Calculated properties

When Na2Ni2CS in P4mm (ε_biax = +2% in the (001) plane, all other strains zero) is calculated with DFT (PBEsol), the N(E) within ~0.2 eV of EF is 0.440 states/eV per atom, the energy relative to the unstrained structure is 5.113 meV per atom and the average in-plane stress (σxx + σyy)/2 (tensile > 0) is 2.434 GPa.
We ran DFT (PBE) on Ba2TiSnO6 in Pmm2 (at p = 12 GPa) and found that its unit-cell edge length a is 4.021 Å, its b lattice parameter is 8.004 Å, its length of lattice vector c is 4.045 Å, its calculated density is 6.853 g/cm^3, its mean nearest-neighbour distance is 2.123 Å and its minimum first-shell distance around Sn is 2.010 Å.
When ordered Ga0.5Al0.5P in R3m is calculated with DFT (PBEsol), the volume is 20.6 Å³ per atom.
We ran DFT (r2SCAN) on Ni3Cu3Sb2 in Pmm2 and found that its calculated energy gap is 0.00 eV.
We ran DFT (PBE) on MoNbN2 in P4/mmm and found that its frequency of the lowest Γ-point optical mode (negative values denote imaginary frequencies) is -348.1 cm-1.
We ran DFT (r2SCAN) on ordered Ge1.5Si1.5N4 in Imm2 ((001) plane strained biaxially by +3%) and found that its hole effective mass (harmonic mean over directions) is 0.728 m₀.
When InAl5N6 in Cm (-1.5% [100] uniaxial strain) is calculated with DFT (PBEsol) (remark: doubtful), the hole effective mass (harmonic mean over directions) is 0.923 m₀.
When SbAlNP in P3m1 is calculated with DFT (PBEsol), the N(E) within ~0.2 eV of EF is 0.280 states/eV per atom.
We ran DFT (PBE) on Ag3Al in I4/mmm and found that its volume is 17.1 Å³ per atom.
We ran DFT (PBE) on Zr2TiSiO8 in Cmmm (-1% uniaxial strain along [100]) and found that its calculated smallest direct gap is 1.651 eV.
We ran DFT (PBEsol) on Ga3AlN2P2 in P3m1 and found that its ΔHf is -0.33 eV per atom.
When HgMnF3 in Cmcm is calculated with PBE+U, the ΔHf is -2.24 eV per atom.
We ran DFT (PBEsol) on H12CrP4Cl2I in C2/m and found that its volume is 17.7 Å³ per atom.
When HfMoO5 in C2/m is calculated with vdW-DF-cx, the calculated energy gap is 1.94 eV.
In the lab, unstrained TiO2 (rutile, P42/mnm) shows a smallest direct gap of 3.2 eV. We ran GFN1-xTB (tight binding) on rutile (TiO2) ((001) plane strained biaxially by +0.5%) and found that its calculated smallest direct gap is 1.505 eV.
When Ti4RuNi3Si4 in Pm is calculated with optB86b-vdW (remark: doubtful: it includes the strain energy of another functional's geometry), the ΔHf is -0.81 eV per atom.
We ran DFT (PBEsol) on HfZrCN in P2/m (-0.5% uniaxial strain along [001]) and found that its unit-cell edge length a is 5.624 Å, its b lattice parameter is 3.244 Å, its length of lattice vector c is 5.591 Å, its calculated density is 10.21 g/cm^3, its mean nearest-neighbour distance is 2.285 Å and its minimum first-shell distance around N is 2.295 Å.
We ran DFT (PBE) on a 2D form of GeS (remark: doubtful: it relaxed to a cell whose proportions differ from the given one's by over 8%) and found that its frequency of the lowest Γ-point optical mode (negative values denote imaginary frequencies) is 86.81 cm-1.
When Bi-IV in Cmce ((100) plane strained biaxially by -0.5%) is calculated with DFT (PBEsol), the N(E) within ~0.2 eV of EF is 0.542 states/eV per atom and the average in-plane stress (σxx + σyy)/2 (tensile > 0) is -0.410 GPa.
We ran PET-OMAD-S (machine-learned potential) on GaAlNAs in Pmm2 and found that its volume is 16.1 Å³ per atom.
When MnPtGe in P63/mmc (spins alternating (10-10) planes) is calculated with DFT (PBE), the calculated density is 11.72 g/cm^3 and the mean nearest-neighbour distance is 2.604 Å.
We ran PET-OMat-S (machine-learned potential) on PbSnSSe in R3m (shear strain of +2.25% between the [1-100] and [0001] directions) and found that its energy relative to the unstrained structure is 1.218 meV per atom and its σ_shear is 0.693 GPa.
When W4Se5Te3 in Pm is calculated with HSE06@PBE, the calculated energy gap is 1.26 eV.
When GaAl5PSb4As in Pm ((100) plane strained biaxially by +0.75%) is calculated with DFT (PBE), the hole effective mass (harmonic mean over directions) is 0.154 m₀, the energy relative to the unstrained structure is 1.049 meV per atom and the average in-plane stress (σxx + σyy)/2 (tensile > 0) is 0.838 GPa.